Calculated properties

r²SCAN gives Y5Pd2Te2 (space group Cmcm) a volume of 26.2 Å3/atom.

r²SCAN predicts that magnesium chromate (MgCrO4) (space group #63) has a bulk modulus of 72 GPa.

r2SCAN+U predicts that molybdenum(V) oxide (Mo2O5) (space group #85) has an E_f of -1.84 eV/atom.

r²SCAN gives RuTh3Te2 (space group #12) a net magnetization of 0.00 μ_B/atom.